Relaxed structures from a DFT study of the reaction Mo(PF3)6* → Mo(PF3)5* + PF3* on Si-terminated tetragonal MoSi2(112) precovered with 3.6 I per nm²

They can include metastable forms and reference structures, such as a clean host or a free molecule. Learned potentials proposed many of the starting structures, and made any amorphous part.

A slab (I6Mo32Si80), relaxed in rev-vdW-DF2 with the first 64 atoms held:
118
Lattice="12.8556 0 0 -0.0108 12.8556 0 0 0 30" pbc="T T F"
Si 0.033 0.033 6
Si 6.461 0.033 6
Si 3.244 3.247 6
Si 9.672 3.247 6
Si 0.028 6.461 6
Si 6.456 6.461 6
Si 3.239 9.675 6
Si 9.667 9.675 6
Si 4.03 0.817 6.673
Si 10.458 0.817 6.673
Si 0.814 4.031 6.673
Si 7.242 4.031 6.673
Si 4.025 7.245 6.673
Si 10.453 7.245 6.673
Si 0.808 10.459 6.673
Si 7.236 10.459 6.673
Mo 1.63 1.631 7.321
Mo 8.058 1.631 7.321
Mo 4.841 4.845 7.321
Mo 11.269 4.845 7.321
Mo 1.624 8.059 7.321
Mo 8.052 8.059 7.321
Mo 4.836 11.273 7.321
Mo 11.263 11.273 7.321
Si 5.657 2.445 7.968
Si 12.085 2.445 7.968
Si 2.44 5.659 7.968
Si 8.868 5.659 7.968
Si 5.652 8.873 7.968
Si 12.079 8.873 7.968
Si 2.435 12.087 7.968
Si 8.863 12.087 7.968
Si 0.015 0.015 8.641
Si 6.443 0.015 8.641
Si 3.226 3.229 8.641
Si 9.654 3.229 8.641
Si 0.01 6.443 8.641
Si 6.438 6.443 8.641
Si 3.221 9.657 8.641
Si 9.649 9.657 8.641
Mo 4.042 0.829 9.289
Mo 10.47 0.829 9.289
Mo 0.826 4.043 9.289
Mo 7.253 4.043 9.289
Mo 4.037 7.257 9.289
Mo 10.465 7.257 9.289
Mo 0.82 10.471 9.289
Mo 7.248 10.471 9.289
Si 1.642 1.643 9.937
Si 8.069 1.643 9.937
Si 4.853 4.857 9.937
Si 11.281 4.857 9.937
Si 1.636 8.071 9.937
Si 8.064 8.071 9.937
Si 4.847 11.285 9.937
Si 11.275 11.285 9.937
Si 5.639 2.427 10.609
Si 12.066 2.427 10.609
Si 2.422 5.641 10.609
Si 8.85 5.641 10.609
Si 5.633 8.855 10.609
Si 12.061 8.855 10.609
Si 2.417 12.069 10.609
Si 8.845 12.069 10.609
Mo 0.026 0.012 11.251
Mo 6.446 0.016 11.25
Mo 3.225 3.25 11.269
Mo 9.653 3.223 11.252
Mo 0.035 6.438 11.264
Mo 6.426 6.45 11.266
Mo 3.231 9.661 11.252
Mo 9.653 9.656 11.251
Si 4.024 0.812 11.849
Si 10.449 0.802 11.848
Si 3.989 7.267 11.829
Si 7.238 10.461 11.843
Si 0.801 4.039 11.859
Si 7.238 4.024 11.858
Si 10.452 7.233 11.861
Si 0.801 10.451 11.855
Si 1.626 1.618 12.72
Si 4.858 4.821 12.736
Si 8.079 8.054 12.708
Si 4.847 11.273 12.718
Si 8.072 1.619 12.752
Si 11.279 4.828 12.762
Si 1.64 8.067 12.794
Si 11.278 11.271 12.777
Mo 12.048 2.393 13.114
Mo 8.854 5.616 13.128
Mo 12.053 8.841 13.128
Mo 8.837 12.049 13.147
Mo 5.63 2.406 13.154
Mo 5.63 8.856 13.161
Mo 2.396 12.053 13.164
Mo 2.391 5.621 13.278
Si 0.055 0.007 13.85
Si 0.005 6.452 13.837
Si 3.267 9.664 13.85
Si 6.496 0.006 13.855
Si 3.274 3.195 13.854
Si 9.727 3.214 13.851
Si 6.601 6.402 13.863
Si 9.723 9.63 13.855
Si 4.35 6.988 14.243
Si 4.083 0.664 14.313
Si 7.316 10.32 14.302
Si 10.53 0.649 14.44
Si 0.893 3.674 14.442
Si 7.38 3.789 14.45
Si 10.497 7.081 14.469
Si 0.887 10.258 14.458
I 2.969 6.243 16.195
I 10.379 0.514 16.931
I 0.668 3.468 16.936
I 7.223 3.828 16.948
I 10.436 7.118 16.972
I 0.878 10.266 16.961
